First-principles data

crystal; symmetry; system; theory; result
monoclinic Bi2InSe4Cl; C2/m; -; DFT (PBEsol); "length of lattice vector a 12.78 Å; b-axis length 4.041 Å; unit-cell parameter c 8.752 Å; ρ 7.202 g cm⁻³; avg. NN distance r_NN 2.804 Å; β (conventional cell) 115.6 deg"
monoclinic ordered HfS1.5Te0.5; C2/m; -1% strain applied along the [010] axis; r2SCAN+D3(BJ); "length of lattice vector a 25.32 Å; b-axis length 3.668 Å; unit-cell parameter c 6.403 Å; ρ 6.624 g cm⁻³; avg. NN distance r_NN 2.584 Å; shortest center-to-vertex distance in the Hf coordination polyhedron 2.513 Å"